Simulation summary

Task: estimate the r2SCAN+rVV10 result for orthorhombic ordered Sn0.5Si0.375Ge0.125O2 [Immm, No. 71].
Answer: me* 0.28 m_0